antipolar o-ZrO2 (Pbca) with 6.25% Lu cation substitution compensated by 1.56% vacancies on the O sublattice, +2% biaxial strain relative to the polar phase's (001) plane, lowest-energy orientation for this phase, one Zr30Lu2O63 SQS cell
functional: PBEsol
remark: not checked against measurements
energy referenced to the polar Pca21 film: -16.9 meV per formula unit